Simulation summary

* NiPdGe (P4/nmm, #129), In_Pd, 12.5% In-doped: AM05 average DOS within approximately ±0.4 eV of the Fermi level 0.400 states/eV per atom
* Ti4ZnGeC2 (P-6m2), (11-20) surface, 4.6 Å film: PBEsol work function Φ 3.5 eV
* ordered In₀.₇₅Ga₀.₂₅N (P4̄m2, #115), Pb_Ga, site fraction 1/8: MACE-MPA-0 (machine-learned potential) substitution energy 2.4 eV
* Y₈CSe₃S₄ (R3̄m, #166), Lu_Y (next to 3 S and 3 Se), site fraction 1/16: HSE06 substitution energy 0.4 eV